DFT results

Y2ScPt2In3 (Amm2) by DFT-r2SCAN → energy of formation -0.97 eV/atom
MgNiIrAl (F-43m) by DFT-r2SCAN → energy of formation -0.60 eV/atom
Hf4Zn3Ga (Pmmm) by DFT-r2SCAN → energy of formation -0.27 eV/atom
TlGa2F9 (P321) by DFT-r2SCAN → energy of formation -2.58 eV/atom
Y6Se3S2 (C2/m) by DFT-r2SCAN → energy of formation -1.93 eV/atom
SiSb2 (Pbam) by r2SCAN+rVV10 → energy of formation 0.10 eV/atom
Sr2In3Sn2 (C2/m) by DFT-r2SCAN → energy of formation -0.45 eV/atom
Na2Ru(OH)6 (P-3) by r2SCAN+rVV10 → energy of formation -1.28 eV/atom